| Formula | Symmetry | System | Theory | Lowest zone-centre optic mode frequency (negative when imaginary) [cm-1] |
|---|---|---|---|---|
| MgCd5S6 | P3m1 | on the lattice of MgCd5Se6 | DFT (PBEsol) | 29.46 |
| rhombohedral indium gallium aluminum oxide (In$_2$GaAlO$_6$) | R3 | - | MACE-MPA-0 (machine-learned potential) | 131.2 |
| hexagonal titanium aluminum nitride (Ti$_2$AlN$_3$) | P6$_3$mc | - | DFT (PBE) | 88.79 |
| rhombohedral BiSb$_3$SeTe$_5$ | R3m | - | PET-MAD-S 1.6+D3(BJ) (machine-learned potential) | 17.91 |